{"formula": "a-InGaZnO₄ at a low density of 4.75 g/cm³", "case": "In atom (neighbours O at 2.06, 2.08, 2.10 and 2.23 Å; nearest metal Zn at 3.00 Å; 2.46 Å from the defect) at an O vacancy holding two H (charge +1; as H2; the missing O was bonded to 2 In, 1 Ga and 1 Zn; nearest metals Zn at 2.2 Å, Ga at 2.3 Å, In at 2.6 Å, In at 2.6 Å and Ga at 3.2 Å)", "xc": "HSE06 on r2SCAN geometries", "remark": "not checked against measurements; a learned potential made the glass; this method's Ga and In couplings were 30 to 70% too small in two measured radicals; the isotropic part lacks core polarization; this form is never the stable one in HSE06", "isotropic hyperfine interaction with the indium-115 nucleus [MHz]": 130, "¹¹⁵In A-tensor principal value (smallest by absolute value) [MHz]": 121, "second-strongest principal hyperfine coupling to the indium-115 nucleus [MHz]": 123, "largest-magnitude principal value of the ¹¹⁵In hyperfine tensor [MHz]": 145}
{"formula": "amorphous phase of In-Ga-Zn-O with 5:1:6 cation stoichiometry", "case": "In atom (neighbours O at 2.04, 2.05, 2.16, 2.33, 2.40 and 2.56 Å; nearest metal Ga at 2.96 Å; 2.49 Å from the defect) at interstitial H (charge 0; as H on metal; nearest metals Zn at 1.7 Å, In at 2.3 Å, In at 2.5 Å, In at 3.1 Å and Zn at 3.2 Å)", "xc": "DFT (r2SCAN)", "remark": "a learned potential made the glass; the structure isn't a minimum in HSE06; this method's Ga and In couplings were 30 to 70% too small in two measured radicals; the isotropic part lacks core polarization; this form is never the stable one in HSE06", "isotropic hyperfine interaction with the indium-115 nucleus [MHz]": -70.0, "¹¹⁵In A-tensor principal value (smallest by absolute value) [MHz]": -68.7, "second-strongest principal hyperfine coupling to the indium-115 nucleus [MHz]": -69.8, "largest-magnitude principal value of the ¹¹⁵In hyperfine tensor [MHz]": -71.4}
{"formula": "amorphous ternary oxide containing indium and zinc in a mole ratio of 5 to 1", "case": "In atom (neighbours O at 2.05, 2.07, 2.16, 2.17 and 2.22 Å; nearest metal Zn at 2.91 Å; 4.12 Å from the defect) at interstitial H (charge 0; as H on metal; nearest metals Zn at 1.7 Å, In at 2.1 Å, In at 3.0 Å, In at 3.1 Å and In at 3.2 Å)", "xc": "LAK on r2SCAN geometries", "remark": "a learned potential made the glass; the structure isn't a minimum in HSE06; the isotropic part lacks core polarization; this form is never the stable one in HSE06", "isotropic hyperfine interaction with the indium-115 nucleus [MHz]": -48.4, "¹¹⁵In A-tensor principal value (smallest by absolute value) [MHz]": -46.4, "second-strongest principal hyperfine coupling to the indium-115 nucleus [MHz]": -49.1, "largest-magnitude principal value of the ¹¹⁵In hyperfine tensor [MHz]": -49.8}
{"formula": "amorphous In-Ga-Zn oxide (In:Ga:Zn = 1:2:1)", "case": "In atom (neighbours O at 2.13, 2.19, 2.28, 2.43 and 2.61 Å; nearest metal Ga at 2.98 Å; 2.55 Å from the defect) with the most spin in its sphere at an O vacancy holding one H (charge 0; as H on metal; the missing O was bonded to 3 In and 1 Ga; nearest metals Ga at 2.2 Å, In at 2.4 Å, In at 2.5 Å, In at 2.6 Å and Zn at 3.1 Å)", "xc": "LAK on r2SCAN geometries", "remark": "not checked against measurements; a learned potential made the glass; it may ionize in a larger cell; the isotropic part lacks core polarization; this form is never the stable one in HSE06", "isotropic hyperfine interaction with the indium-115 nucleus [MHz]": 7480, "¹¹⁵In A-tensor principal value (smallest by absolute value) [MHz]": 7414, "second-strongest principal hyperfine coupling to the indium-115 nucleus [MHz]": 7429, "largest-magnitude principal value of the ¹¹⁵In hyperfine tensor [MHz]": 7597}
{"formula": "amorphous phase of In-Ga-Zn-O with 3:1:1 cation stoichiometry", "case": "In atom (neighbours O at 2.03, 2.04, 2.09 and 2.15 Å; nearest metal In at 3.22 Å; 2.35 Å from the defect) at an O vacancy (charge +1; the missing O was bonded to 2 In and 2 Zn; nearest metals Zn at 1.7 Å, In at 2.1 Å, Zn at 2.3 Å, In at 2.4 Å and In at 3.8 Å)", "xc": "HSE06 on r2SCAN geometries", "remark": "not checked against measurements; a learned potential made the glass; it may ionize in a larger cell; this method's Ga and In couplings were 30 to 70% too small in two measured radicals; the isotropic part lacks core polarization; this form is never the stable one in HSE06", "isotropic hyperfine interaction with the indium-115 nucleus [MHz]": 90.0, "¹¹⁵In A-tensor principal value (smallest by absolute value) [MHz]": 88.0, "second-strongest principal hyperfine coupling to the indium-115 nucleus [MHz]": 89.0, "largest-magnitude principal value of the ¹¹⁵In hyperfine tensor [MHz]": 94.0}